Computed values

At the r2SCAN level, PdCu₄Sn (F4̄3m) shows a density of 9.731 g/cm³, a mean distance to the nearest neighbour of 2.571 Å, a lattice constant a of 6.891 Å and a mean distance from the Pd site to its 16 nearest neighbours of 2.888 Å.